DFT results

r2SCAN+rVV10 gives SiH2Cl2 adsorbed on Ge(100)-(2×1), with one OH and one H on each dimer, and every OH on the same side of the row (coverage 0.78 per nm², intact) (remark: at best metastable, as a reacted form is lower in r2SCAN+rVV10) a shortest bond from adsorbate Si to surface O of 1.97 Å, a length of the shortest O-H···Cl H-bond, measured from the surface H atom to the acceptor of 2.25 Å, a largest Si-Cl bond length change, adsorbed minus free molecule of 0.134 Å and a largest Si-H bond length change, adsorbed minus free molecule of 0.011 Å.
vdW-DF2 gives SiI<sub>4</sub>/(2×2)-O/Ru(0001) with a quarter monolayer of hcp-site O (coverage 0.99 × 10¹⁴ cm⁻², molecular state) (remark: at best metastable, as a reacted form is lower in r2SCAN+rVV10) a shortest bond from adsorbate Si to surface O of 1.73 Å.